crystal & space group & functional & bulk modulus B [GPa] \\
\hline
Na5TaO5 & C2/c & DFT-r2SCAN & 62 \\
MoTa7 & C2/m & DFT-r2SCAN & 209 \\
In4Rh2Ru & I4/mmm & DFT-r2SCAN & 145 \\
Sn2RuSc8 & Immm & DFT-r2SCAN & 74 \\
AuIrY2C & P4/mmm & DFT-r2SCAN & 131 \\
BaGe2S5 & Fd-3m & r2SCAN+rVV10 & 34 \\
Au3PdMn2 & Cmmm & DFT-r2SCAN & 136 \\
SnPd2La2 & Immm & DFT-r2SCAN & 81 \\